monoclinic zirconium(IV) oxide [P21/c, no. 14], Ti_Zr-Si_Zr pair, q = -1, S = 1/2, approximately C1 symmetry; r²SCAN on HSE06 geometries; N↑ − N↓ summed over all O atoms 0.08 electrons; N↑ − N↓ summed over all Si atoms 0.00 electrons; N↑ − N↓ summed over all Ti atoms 0.87 electrons; N↑ − N↓ summed over all Zr atoms 0.04 electrons
wurtzite AlN alloyed with Sr and Sn at 25% and 25% of the cation sites, respectively, fully relaxed, one Al24Sr12Sn12N48 SQS, lowest unconstrained polarization switching pathway found for 48 f.u.; DFT (PBEsol) (remark: not checked against measurements); energy barrier to polarisation reversal, ΔE_b 42.5 meV per formula unit
the reaction Si2H6* → SiH3SiH2* + H* on Ru(10-15) precovered with 5.9 Si per nm², 1.35 nm² cell; harmonic transition-state theory on rev-vdW-DF2 (remark: this method missed its lab check on clean surfaces' barriers; an adsorbate has partly split; an adsorbed state may be short-lived; it may split as it lands); log10 k_fwd (s⁻¹) at 200 °C 13.0; log10 k_fwd (s⁻¹) at 300 °C 13.1; log10 k_fwd (s⁻¹) at 400 °C 13.1
(101)-oriented alpha-cristobalite SiO2 with 4.9 Q3 Si-OH surface sites per nm², band of the Si-O stretch of OH bonded to Mg and Si (one mode per cell) at the reacting site after the step O-SiMe3* + MgCp2 → O-Mg(C5H5)* + Si(C5H5)Me3 (earlier: SiMe3(NMe2) binds at O-H and loses NMe2 as HNMe2), cell covering 1.6 square nanometres; r²SCAN+rVV10 (remark: not checked against measurements; the product may have lower forms); IR intensity per cell with the field normal to the surface 56 km/mol